Simulation summary

1. SnPb3Ge4 (P3m1): HSE06 hybrid DFT energy of formation 0.24 eV/atom